Simulation summary

CrCo6Ga5 (P-3m1), double counting: fixed, bands: r2scan, kelvin: 600 by r2SCAN+DMFT at 600 K with a fixed double counting, paramagnetic, with an assumed rate for phonons => DMFT resistivity at 600 K 175.7 μΩ-cm, DMFT thermopower in the paramagnetic state at 600 K -31 μV K⁻¹
CaMg3(CO3)4 (R-3) by r²SCAN => static dielectric constant ε0 7.1
NdSb (neodymium antimonide) (Fm-3m) by phonons alone in PBEsol, at 300 K => electronic mean free path ℓ at room temperature 26.7 nm
Ba3NbAs3O (Pnma) by r2SCAN+rVV10 => lattice contribution to the thermal conductivity along a at room temperature (Boltzmann transport, r2SCAN functional) 2.80 W/mK, lattice thermal conductivity along the b axis at room temperature (BTE, r2SCAN) 2.16 W/mK, lattice thermal conductivity κL in the c direction at room temperature from the phonon BTE with the r2SCAN functional 1.36 W/mK, phonon MFP at 50% of cumulative κL at room temperature from the Boltzmann transport equation with r2SCAN 23.2 nm, Tr(κL)/3 of the isotopically pure material at room temperature (BTE, r2SCAN functional) 2.12 W/mK, four-phonon contribution to the total scattering rate of heat-carrying phonons at room temperature (BTE, r2SCAN) 5.7 %
Pd7Ga (Fm-3m) by r2SCAN with the coupling to phonons => Sommerfeld constant from r2SCAN with any spin-orbit coupling correction included 37.61 mJ/(mol K²)
monoclinic lutetium oxyfluoride by HSE => calculated band-gap energy 6.48 eV
Ac3N2 (0001) (R-3m) by r²SCAN => E_vac − EF 3.43 eV
TbNi2Si2 (112) (I4/mmm), no spin by r²SCAN => E_vac − EF 4.30 eV
rock-salt indium arsenide (Fm-3m) by r²SCAN => transparency bandwidth above the lowest plasmon energy 0.00 eV, width of the photon-energy range with indefinite permittivity 0.00 eV, metric chroma (C*) 8, lightness in CIE L*a*b* colour space 80.8, color coordinate a* -2, b* -7
La4HfN5 (I4) by r²SCAN => calculated density 7.79 g/cm^3, energy relative to the most stable decomposition products 25 meV atom⁻¹, cohesive energy of the solid 6.21 eV atom⁻¹, total density of states (TDOS) at EF 0.21 per eV per atom
MAX-phase Ti2GeC (0001) by r²SCAN => specific surface energy 2.63 J m⁻²
Lu6WO12 (R-3) by r²SCAN => phonon MFP at 50% of cumulative κL at room temperature from the Boltzmann transport equation with r2SCAN 25.8 nm, four-phonon contribution to the total scattering rate of heat-carrying phonons at room temperature (BTE, r2SCAN) 20.2 %